| Compound | Symmetry | System | Functional | QTAIM atomic charge of Ba in the ground state [e] |
|---|---|---|---|---|
| monoclinic HfO2 | P21/c | Ba on Hf's site next to interstitial Cu, charge -1, atom: Ba with 7 O at 2.36 to 2.62 Å and 1 Cu at 3.00 Å, part of the defect | DFT (r2SCAN) | 1.55 |